First-principles data

## intermetallic Co₅Pd (P4/mmm)
r2SCAN+SOC results
electronic DOS in a window of about ±0.2 eV centered on the Fermi energy: 0.752 states/eV per atom
max. atomic spin moment m_s: 1.984 μB
maximum absolute local orbital moment: 0.073 μB